Simulation summary

| compound | symmetry | case | method | remark | result | measured |
|---|---|---|---|---|---|---|
| AlScY2O6 | No. 148 | - | PBEsol | - | calculated widest gap near the Fermi level 4.422 eV; calculated gap between filled and empty levels 4.422 eV | - |
| GaIn2Sc3N6 | No. 38 | - | HSE06 | - | calculated widest gap near the Fermi level 2.007 eV; calculated gap between filled and empty levels 2.007 eV | - |
| MnMg2I6 | - | V_Mg× center in a sheet, periodic cell with 36 atoms | HSE06 | - | calculated widest gap near the Fermi level 3.183 eV; calculated gap between filled and empty levels 0.096 eV; net spin moment of the cell 18 μB; largest spin moment on one atom 4.693 μB | - |
| Ca2KO6I | No. 146 | V_Ca× center (site 1 of 2), periodic cell with 40 atoms | DD-r²SCANH | - | calculated widest gap near the Fermi level 3.160 eV; calculated gap between filled and empty levels 1.262 eV; net spin moment of the cell 2 μB; largest spin moment on one atom 0.504 μB | - |
| Cd5Mg3S6Se2 | No. 8 | Mg_i× center, periodic cell with 32 atoms | r²SCAN+D4 | - | calculated widest gap near the Fermi level 1.160 eV; calculated gap between filled and empty levels 1.160 eV | - |
| TiNa2F6 | No. 162 | Na_i× center, periodic cell with 27 atoms | r2SCAN | - | calculated widest gap near the Fermi level 5.226 eV; calculated gap between filled and empty levels 0.000 eV | - |
| Mg5Ni3O8 | R-3m | neutral Mg vacancy (site 1 of 3), 32-atom cell | DD-r²SCANH | - | calculated widest gap near the Fermi level 1.818 eV; calculated gap between filled and empty levels 0.000 eV; net spin moment of the cell 10 μB; largest spin moment on one atom 1.732 μB | - |
| TaLiNa2S4 | No. 111 | Ta_Li× center, periodic cell with 32 atoms | PBEsol | - | calculated widest gap near the Fermi level 1.821 eV; calculated gap between filled and empty levels 0.735 eV | - |
| CaF2 | No. 225 | O_F center, doped with 3.12% oxygen | HSE06 | doubtful: the run may have ended in a false, metastable or unconverged electronic or spin state | calculated widest gap near the Fermi level 6.026 eV; calculated gap between filled and empty levels 1.296 eV | undoped CaF2 (fluorite, Fm-3m): band gap 12.0 eV |
| AuRbC2 | No. 123 | Ba_Rb center, site fraction 1/8 | HSE06 | - | calculated widest gap near the Fermi level 2.788 eV; calculated gap between filled and empty levels 0.000 eV | - |
| orthorhombic CaH2 | - | - | WC | - | calculated widest gap near the Fermi level 2.863 eV; calculated gap between filled and empty levels 2.863 eV | - |
| Ag2CdGeS4 | Pmn21 | - | LDA | - | calculated widest gap near the Fermi level 0.388 eV; calculated gap between filled and empty levels 0.388 eV | Ag2CdGeS4 (orthorhombic): band gap 2.32 eV |